First-principles data

A Si atom (in ClH2Si; bonded to 2 H and Cl, and to N of the surface) of the adsorbed product of the step N-H* + SiH2Cl2 → N-SiH2Cl* + HCl on Si(100)-(2×1), with one NH2 and one H on each dimer, and every NH2 on the same side of the row (coverage 0.85 per nm²) was studied in HSE06 ΔSCF on r2SCAN+rVV10 geometries (remark: its lab check passed, but had no case like this; the product may have lower forms), where its Si 2p3/2 core-level binding energy (CLBE, from the surface's pre-adsorption vacuum level, aligned to one measured peak) equals 106.04 eV and its ΔEB(Si 2p3/2) relative to the substrate line equals 2.68 eV.